Computed values

Task: estimate the DFT (PBEsol) result for the ordered PtGe0.5Si0.5(100) surface [Pmn2_1] (5.5 Å slab).
Answer: density of states within about 0.2 eV of the Fermi level 0.436 states/eV per atom

Q: What does DFT (PBEsol) give for the HfMoN2(11-20) surface [P-6m2] (8.9 Å slab)?
A: The density of states within about 0.2 eV of the Fermi level is 0.616 states/eV per atom.

Task: estimate the WC result for the bcc Fe(001) surface (14.2 Å slab).
Answer: density of states within about 0.2 eV of the Fermi level 1.191 states/eV per atom, spin polarisation near the Fermi level 4.48 % and largest spin moment on one atom 2.873 μB

Q: What does DFT (r2SCAN) give for the Ta4InTe4Se4(001) surface [F-43m] (11.2 Å slab)?
A: The density of states within about 0.2 eV of the Fermi level is 0.388 states/eV per atom.

Q: What does DFT-LDA give for LaPd2Sb2 [P4/nmm]?
A: The density of states within about 0.2 eV of the Fermi level is 0.380 states/eV per atom.

Q: What does DFT-LDA give for a (001)-oriented film of Al (≈10 Å thick, Al → In substitution at the outermost Al sites)?
A: The density of states within about 0.2 eV of the Fermi level is 0.399 states/eV per atom.

Q: What does DFT (PBE) give for a (001)-oriented film of PtAl (≈10 Å thick, Al → Si substitution at the outermost Al sites)?
A: The density of states within about 0.2 eV of the Fermi level is 0.370 states/eV per atom.

Q: What does DFT (r2SCAN) give for the PtPd3Ni2Si3(010) surface [Amm2] (5.3 Å slab)?
A: The density of states within about 0.2 eV of the Fermi level is 0.298 states/eV per atom.

Q: What does DFT (PBEsol) give for a (001)-oriented film of Sr2AuC (≈10 Å thick, Au → As substitution at the outermost Au sites)?
A: The density of states within about 0.2 eV of the Fermi level is 0.946 states/eV per atom.

Task: estimate the DFT (PBE) result for the CaMn2Ge2(100) surface [I4/mmm] (7.9 Å slab).
Answer: density of states within about 0.2 eV of the Fermi level 0.594 states/eV per atom, spin polarisation near the Fermi level -23.34 % and largest spin moment on one atom 3.154 μB

Task: estimate the DFT (PBE) result for NiFe [P-6m2].
Answer: density of states within about 0.2 eV of the Fermi level 0.813 states/eV per atom, mean Fermi velocity 3.428 10⁵ m/s, spin polarisation near the Fermi level -52.18 % and largest spin moment on one atom 2.424 μB
As measured, Fe0.5Ni0.5 (alloy, Fm-3m) has an ordered moment of 2.6 μB (for Fe, neutron diffraction and magnetometry).

Task: estimate the DFT (PBE) result for NaCl-type YS.
Answer: density of states within about 0.2 eV of the Fermi level 0.465 states/eV per atom and mean Fermi velocity 8.564 10⁵ m/s

Task: estimate the optB88-vdW result for TaSnS3Se [Pm].
Answer: density of states within about 0.2 eV of the Fermi level 0.346 states/eV per atom

Task: estimate the PBE+rVV10L result for a sheet of ReSTe [P63mc] (1 layer).
Answer: density of states within about 0.2 eV of the Fermi level 0.793 states/eV per atom

Q: What does DFT (r2SCAN) give for a (010)-oriented film of FeNiB2 (thickness t ≈ 9 Å (ordered-cell indices), Co substitution at the outermost Fe sites)?
A: The density of states within about 0.2 eV of the Fermi level is 0.444 states/eV per atom.

Q: What does DFT (PBEsol) give for the ScHfSi(10-10) surface [P6_3/mmc] (12.1 Å slab)?
A: The density of states within about 0.2 eV of the Fermi level is 1.022 states/eV per atom.

Task: estimate the DFT (PBE) result for the Hf4C3N(11-20) surface [R-3m] (6.5 Å slab).
Answer: density of states within about 0.2 eV of the Fermi level 0.318 states/eV per atom

Q: What does DFT (r2SCAN) give for IrNiSi2 [Pmc2_1]?
A: The density of states within about 0.2 eV of the Fermi level is 0.306 states/eV per atom.

Q: What does DFT (r2SCAN) give for the δ′-LiAl3(111) surface [Pm-3m] (11.6 Å slab)?
A: The density of states within about 0.2 eV of the Fermi level is 0.387 states/eV per atom.

Q: What does DFT (PBEsol) give for the RhPd(10-11) surface [R-3m] (9.3 Å slab)?
A: The density of states within about 0.2 eV of the Fermi level is 1.768 states/eV per atom.

Task: estimate the MS2 result for the alpha-Ga(010) surface (15.5 Å slab) (remark: doubtful).
Answer: density of states within about 0.2 eV of the Fermi level 0.490 states/eV per atom

Task: estimate the DFT (PBE) result for the Nb2W(001) surface [Fmmm] (6.9 Å slab).
Answer: density of states within about 0.2 eV of the Fermi level 0.976 states/eV per atom

Task: estimate the DFT (PBEsol) result for WMoC [P3m1].
Answer: density of states within about 0.2 eV of the Fermi level 0.466 states/eV per atom, mean Fermi velocity 6.557 10⁵ m/s, shear modulus (Hill average) 161.0 GPa, Young's modulus (Hill average) 412.1 GPa, elastic constant C11 526.5 GPa and elastic constant C12 152.7 GPa

Q: What does DFT (PBE) give for the (010) surface of SnGe2 [Imm2] (19.3 Å film, hydrogen-capped) (remark: doubtful)?
A: The density of states within about 0.2 eV of the Fermi level is 0.018 states/eV per atom.